Computed values

Q: What does PBE0-D3(BJ)//ωB97X-D3(BJ) give for the dissociative (e,2e) reaction of gas-phase SnF4 leading to neutral SnF3 and the F⁺ ion (remark: not checked against measurements)?
A: The thermodynamic energy threshold E_thr at 0 K is 21.80 eV.

Q: What does r2SCAN+rVV10 give for the reaction CH3* → CH3(g) (desorption of a radical) at a surface N atom on otherwise H-covered GaN(000-1) (H on three top atoms in four, a neighbouring N bears H, 1.05 nm² cell) (remark: not checked against measurements)?
A: The E_desorption is 3.64 eV.

Task: estimate the RPBE ΔSCF on r2SCAN+rVV10 geometries result for a C atom (in C8H13Pt; bonded to H and 2 C, and to 2 W of the surface; one of 2 alike) of reacted Pt(MeCp)Me3 (split into C8H13Pt (on W) and CH3 (on W)) on bare W(110) (coverage 0.88 per nm²) (remark: its lab check passed, but had no case like this; other products may be lower).
Answer: BE(C 1s) relative to the Fermi edge with single-line experimental calibration 284.35 eV

Q: What does HSE06 on r2SCAN+rVV10 geometries give for Ba-doped m-ZrO2 (P21/c), 3.12 cat% Ba, with 1.56% compensating O vacancies (in-plane lattice fixed to the polar phase's (111) plane at +1% biaxial strain, most stable orientation of this phase, one Zr31BaO63 special quasirandom structure) (remark: not checked against measurements)?
A: The computed VBM–CBM gap (counting any defect levels) is 5.31 eV.

Q: What does rev-vdW-DF2 on r2SCAN+rVV10 geometries give for the reaction Si-O + NH3 → Si-NH2 + H-O of one molecule with one Si-O bond in MgSiO3 in non-crystalline form (for one 1.65 Å Si–O bond chosen for a low-energy transition state, attacked Si bonded to 4 O, leaving O bonded to 1 Si and 2 Mg at 93° and 113° to that bond) (remark: barely checked against measurements; a learned potential made the glass; other bonds change too; probably about 0.2 eV too low, to judge by coupled cluster on molecules; the search is unsure in glasses with a metal; the highest of 2 saddles; includes the molecule's move from another atom, where it may react more easily)?
A: The activation energy relative to the molecule's lowest-energy state next to the bond is 1.76 eV.

Task: estimate the transition-state theory on r2SCAN+rVV10 result for the reaction Ru(tmm)(CO)3 → Ru(tmm)(CO)2* + CO (Ru(tmm)(CO)3 = tricarbonyl(trimethylenemethane)ruthenium) at a full inhibitor layer of bis(dimethylamino)dimethylsilane (bound by SiMe2(NMe2)2 + H* → SiC4H12N* + C2H7N; 2.3 per nm²) on hydroxylated m-ZrO2(-111) with 4.5 bridging OH/nm² (1.33 nm² slab cell, gas phase at 10 Pa) (remark: not checked against measurements; from a constrained structure, not a true saddle; the reference layer relaxed to a lower form; with estimated vibrations).
Answer: log10 A (s⁻¹), reaction from the adsorbed state, 250 °C 12.9 and base-10 logarithm of the unimolecular rate constant from the adsorbed state in s⁻¹ at 250 °C -43.5

Task: estimate the r2SCAN meta-GGA result for an O atom (bonded to 2 In and 2 Zn; 3.35 Å from the defect) at an O vacancy holding one H (charge +1; as H on metal; the missing O was bonded to 1 In and 3 Zn; nearest metals Zn at 1.9 Å, In at 2.1 Å, Zn at 2.3 Å, Zn at 2.8 Å and Zn at 3.2 Å) in amorphous indium zinc oxide with an atomic In:Zn ratio of 1:3 (remark: not checked against measurements; a learned potential made the glass; without the cell's charged background, about 0.2 eV higher per unit of positive charge; with the core hole its sign may differ).
Answer: initial-state chemical shift of the O 1s binding energy from its mean in the defect-free film 0.07 eV and O 1s binding energy shift without final-state effects, relative to the same atom in the absence of the defect -0.12 eV

Task: estimate the B2GP-PLYP-D3(BJ)//ωB97X-D3(BJ) result for the gas-phase ion-pair formation e⁻ + InMe2(GeH3) → InMe2⁺ + GeH3⁻ + e⁻ (remark: not checked against measurements).
Answer: thermodynamic energy threshold E_thr at 0 K 6.93 eV

Task: estimate the r2SCAN on r2SCAN+rVV10 geometries result for a surface Mo atom (bonded to 10 Mo, and to Cl of the adsorbate; level with the adsorbate-free surface's top heavy atom; one of 6 alike) beside the adsorbed product of the step MoOCl4 → MoOCl3* + Cl* on clean (110) surface of molybdenum (adsorbed at a surface density of 0.89 × 10¹⁴ per cm²) (remark: the product may have lower forms).
Answer: Bader effective charge of molybdenum in the ground state 0.12 e, QTAIM charge of Mo in the presence of the core hole, including the hole's charge -0.31 e and full span of initial-state Mo 3d5/2 XPS shifts within the set of like atoms (highest − lowest) 0.13 eV

Task: estimate the r2SCAN+rVV10 result for the reaction O-[C5H13O2Si]* + MoO2Cl2 → O-MoO2Cl* + [C5H13O2Si]Cl at a full inhibitor layer of trimethoxy(propyl)silane (bound by Si(nPr)(OMe)3 + H* → SiC5H13O2* + CH4O; 1.6 per nm²), less one molecule per cell, on amorphous Ta2O5 film surface with an areal OH density of 4.7/nm² (lateral cell area: 1.27 nm²) (remark: not checked against measurements; one patch of a glass that a learned potential made; the slab has a lower form).
Answer: reaction energy with the products still adsorbed, referenced to the separated reactants -0.25 eV

Q: What does r2SCAN ΔSCF on r2SCAN+rVV10 geometries give for a surface Rh atom (bonded to 9 Rh, and to Si of the adsorbate; 0.1 Å above the adsorbate-free surface's top heavy atom; one of 3 alike) beside reacted SiCl2 (split into ClSi (on Rh) and Cl (on Rh)) on clean (111) surface of rhodium (adsorbed at a surface density of 1.01 × 10¹⁴ per cm²) (remark: its lab check passed, but had no case like this; other products may be lower)?
A: The BE(Rh 3d5/2) relative to the Fermi edge with single-line experimental calibration is 306.95 eV, the Rh 3d5/2 core-level shift with respect to the substrate line is -0.27 eV, the Rh 3d5/2 initial-state shift vs. the substrate line is -0.47 eV and the final-state contribution to the Rh 3d5/2 core-level shift relative to the substrate peak is 0.20 eV.

Task: estimate the ωB97X-D3(BJ) result for the gas-phase reaction HN(CH3)2 + cyclo[NHSiH2NHSiH2] → CH3N(CH3)SiH2NHSiH2NH2 (second reactant: a molecular model of a silazane ring of two Si; surface modeled: silicon nitride).
Answer: H–N distance in the product (broken bond) 4.19 angstrom, MBO of the broken H–N bond in the product 0.00, d(H–N) of the new bond in the product 1.01 angstrom, MBO of the newly formed H–N bond in the product 0.95, d(Si–N) of the new bond in the product 1.71 angstrom and MBO of the newly formed Si–N bond in the product 1.16

Task: estimate the LC-ωPBE-D3(BJ)/SMD//B3LYP-D4 result for the aqueous cleavage of the Si-Cl bond of Si(OSiH3)(OH)2-Cl (a cluster model of SiO2 with leftover Cl) by F⁻ (1 M etchant, 3 more waters treated explicitly, associative channel) (remark: this method missed its lab check; the change with temperature is unreliable).
Answer: log10 of the Eyring rate constant per bond (s⁻¹) at 80 °C and 1 M etchant 6.0

Q: What does scalar-relativistic CCSD(T) give for an isolated Tc⁰–Rh⁰ atom pair (lowest state found, E(AB) − E(A) − E(B)) (remark: not checked against measurements; less sure, as one determinant describes the pair poorly)?
A: The interaction energy ΔE_int at 1 Å is 186.7 eV.

Q: What does transition-state theory on RPBE with r2SCAN+rVV10's prefactor give for a single W adatom on Cu(111) under 1.5% of biaxial compression (remark: not checked against measurements; only a scale, as the barrier is under 3 kT)?
A: The Γ_hop per path in the easiest direction at 25 °C is 6.3e+11 s⁻¹, the Γ_hop per path in the easiest direction at 100 °C is 7.3e+11 s⁻¹, the Γ_hop per path in the easiest direction at 250 °C is 8.5e+11 s⁻¹ and the Γ_hop per path in the easiest direction at 400 °C is 9.3e+11 s⁻¹.

Q: What does r2SCAN-D4//ωB97X-D3(BJ) give for the gas-phase dissociative electron attachment e⁻ + GeMe(OH)3 → GeMe(OH)2 + OH⁻ (remark: not checked against measurements)?
A: The thermodynamic energy threshold E_thr at 0 K is 2.74 eV.

Task: estimate the PBEsol (partly with r2SCAN force constants) + T-matrix and Boltzmann transport result for a nitrogen substitutional on arsenic in InAs (indium monoarsenide) (uncharged defects, concentration 1×10^20 cm^-3) (remark: the same calculation in r2SCAN missed its lab check; the host's gap nearly or wholly closes in this functional).
Answer: κ_ph at 300 K for a 20 nm phonon-boundary scattering length 2.67 W/m-K, κ_ph at 300 K for a 100 nm phonon-boundary scattering length 5.35 W/m-K and κ_ph at 300 K for a 1000 nm phonon-boundary scattering length 10.3 W/m-K

Q: What does LAK on r2SCAN geometries give for an O atom (bonded to 3 In; 2.40 Å from the defect) at interstitial H (charge -1; as a hydroxyl; nearest metals In at 2.6 Å, Ga at 2.6 Å, In at 2.8 Å, In at 2.8 Å and In at 3.1 Å) in amorphous indium gallium oxide with an atomic In:Ga ratio of 3:1 (remark: such values missed their lab check; a learned potential made the glass; it may ionize in a larger cell; metals trap two of the electrons, and in HSE06 such forms are almost never as stable as charge +1; includes a lasting rearrangement of the glass)?
A: The oxygen-17 quadrupolar coupling C_Q is 4.04 MHz.

Task: estimate the r2SCAN+rVV10 result for one H2O molecule in organosilicate glass (SiCOH) with 25% of its bridges as Si-CH2-Si (Si32C16O48H32 model) (most stable site in a single supercell, center 2.52 Å from the nearest unperturbed host atom, shortest guest–host distance d(H–O) = 2.09 Å, static) (remark: the glass is a bond-switching model).
Answer: highest harmonic vibrational wavenumber of the guest in the rigid glass 3790 1/cm, 2nd highest harmonic frequency of the guest (host atoms fixed) 3690 1/cm, 3rd highest harmonic normal-mode frequency of the gas species with the glass network fixed 1590 1/cm, 4th highest harmonic eigenfrequency of the guest with the glass immobilised 520 1/cm, 5th highest harmonic eigenfrequency of the guest with the glass immobilised 480 1/cm and 6th highest harmonic eigenfrequency of the guest with the glass immobilised 270 1/cm

Q: What does r2SCAN+rVV10 give for a shorted capacitor of tetragonal (P4mm) BaTiO3 (001) between SrO-ended SrRuO3(001) electrodes (17 cation planes thick, ending in TiO2, cubic perovskite SrRuO3 strained to fit the film, abrupt single-domain model, with Hf in place of all the outermost cations at its top interface, polarized toward the top interface, planes counted from the interface that the polarization points away from) (remark: not checked against measurements)?
A: The layer-resolved out-of-plane cation–anion polar shift (cation layer 13) is 0.09 angstrom, the layer-resolved out-of-plane cation–anion polar shift (cation layer 14) is 0.07 angstrom, the layer-resolved out-of-plane cation–anion polar shift (cation layer 15) is 0.09 angstrom, the layer-resolved out-of-plane cation–anion polar shift (cation layer 16) is 0.09 angstrom and the layer-resolved out-of-plane cation–anion polar shift (cation layer 17) is 0.13 angstrom.

Q: What does transition-state theory on r2SCAN+rVV10 give for the etch step HBr(g) → Br (on 1 Ti) + H (on 1 O) (HBr splitting its H-Br bond, starting over Ti and O) on hydroxylated anatase TiO2(001), with 4.7 terminal OH per nm² (1.28 nm² cell) (remark: not checked against measurements)?
A: The log10(rate/s⁻¹) per free site, from the gas at 1 Torr and 250 °C is 4.3, the log10(rate/s⁻¹) per free site, from the gas at 1 Torr and 600 °C is 3.8, the log10 of the rate coefficient in s⁻¹ for crossing the activation barrier from the adsorbed state, 25 °C is 10.7, the log10 of the rate coefficient in s⁻¹ for crossing the activation barrier from the adsorbed state, 250 °C is 11.3 and the log10 of the rate coefficient in s⁻¹ for crossing the activation barrier from the adsorbed state, 600 °C is 11.6.

Task: estimate the rev-vdW-DF2 result for Fe_5 cluster on the clean m-HfO2(-111) surface (lowest-energy geometry found, no chemical reaction with the support) (remark: the same calculation in r2SCAN+rVV10 missed its lab check; rests on an intact structure that is metastable against reacting with the surface).
Answer: binding energy per atom relative to isolated adatoms (positive = bound) 1.54 eV and binding energy of one atom to the rest of the adsorbed cluster, relative to an isolated adatom (positive if bound) 2.15 eV

Q: What does ωB97M-V//ωB97X-D3(BJ) give for gaseous Mo(CO)4(PF3) (name: tetracarbonyl(trifluorophosphine)molybdenum) (remark: not checked against measurements; far from the other functionals)?
A: The ionization energy (adiabatic) is 7.94 eV.

Q: What does r2SCAN+rVV10 give for the reaction SiH2Cl2(g) → SiH2Cl* + Cl* (dissociative adsorption; SiH2Cl goes to the Si atom and Cl to the Ga atom) at the two atoms of one dimer (bare Si and bare Ga) on otherwise H-passivated Si(001)-2×1 surface (2.36 nm² slab cell)?
A: The d(Si–Si) at the TS (bond formed) is 2.74 angstrom, the R(Cl-Ga) in the transition-state geometry, new bond is 2.48 angstrom, the R(Si-Cl) in the transition-state geometry, bond broken is 2.22 angstrom and the minimum possible magnitude of the imaginary frequency at the saddle point is 103 1/cm.